Simulation summary

| Crystal | Space group | System | Functional | Remark | Result | experiment |
|---|---|---|---|---|---|---|
| trigonal Zn4S3Se(11-20) | P3m1, #156 | 9.5 Å thick film | DFT (LDA) | - | calculated minimum direct band gap 2.330 eV | - |
| Sn4S5TeSe2 | - | isolated sheet | PET-OMat-S (machine-learned potential) | - | E_mix (reference: Sn4S5Se3 and Sn4S5Te3 sheets of the same type) -0.108 meV per atom | - |
| monoclinic GeSi3 | P2_1/m, #11 | - | DFT-PBE | - | a-axis lattice constant 6.758 Å; lattice parameter b 3.904 Å; unit cell dimension c 12.89 Å | - |
| 1T-PtSe2 | - | - | DFT-PBEsol | - | a-axis lattice constant 3.761 Å; unit cell dimension c 4.858 Å | a = 3.724, c = 5.062 Å (trigonal, C6) |
| trigonal In2SeS | P-3m1, #164 | isolated sheet, 2L | PBE+D3(BJ) | - | average nearest-neighbor distance 2.596 Å; vertical distance between the top and bottom atoms 13.44 Å; mean interlayer distance 8.069 Å | - |
| Si3C | - | (11-20)-oriented film, roughly 8 angstroms thick | DFT-PBE | - | near-Fermi-level density of states (DOS, window half-width ≈ 0.2 eV) 0.286 states/eV per atom | - |
| GaAlO3 | R32 | Zn substituting for Al, 25% Zn | DFT-r2SCAN | - | total spin moment per cell 0.999 μ_B; maximum atom-resolved spin moment 0.129 μ_B | - |
| RuIrGeSi | P4mm | (110) surface, 8.2 Å film | DFT-PBEsol | - | electron work function 4.98 eV | - |
| monoclinic Si5GeSn4 | Cm, #8 | - | MS2 | doubtful: it includes the strain energy of another functional's geometry | E_form 0.14 eV per atom | - |
| SnGeSiN4 | P21/m | (100) surface, 14.2 Å film | r2SCAN+D3(BJ) | - | valence band maximum below the vacuum level 5.11 eV | - |
| tetragonal LaMn2Si2(101) | I4/mmm, #139 | 11.3 Å thick film | PET-OMat-S (machine-learned potential) | - | γ_surf 1.61 J m⁻² | - |
| hexagonal HfReS2Se2 | P-6m2, #187 | As dopant on a S site (As_S), site fraction 1/8 | DFT (LDA) | - | near-Fermi-level density of states (DOS, window half-width ≈ 0.4 eV) 0.422 states/eV per atom | - |
| monoclinic Ge3Si3N8 | Pm, #6 | Al dopant on a Si site (Al_Si) (site 3 of 3), site fraction 1/6 | DFT-PBEsol | - | a-axis lattice constant 7.933 Å; lattice parameter b 3.020 Å; unit cell dimension c 7.912 Å; average distance from the dopant site to its 4 nearest neighbors 1.863 Å; volume change per atom 1.682 % | - |
| monoclinic Cd2ZnHgTe4 | Cm, #8 | - | Stillinger-Weber (force field) | - | bulk elastic modulus 45 GPa | - |
| rhombohedral PbSnI4 | R-3m, #166 | Bi dopant on a Sn site (Bi_Sn), site fraction 1/4 | PBE+D3(BJ) | doubtful: the moment doesn't fit the electron count, so bands are partly filled on this k-mesh | total spin moment per cell 0.558 μ_B; maximum atom-resolved spin moment 0.165 μ_B | - |
| monoclinic HfPtS4 | P2/m, #10 | - | PBE+D3(BJ) | - | mean atomic volume 19.8 Å^3/atom | - |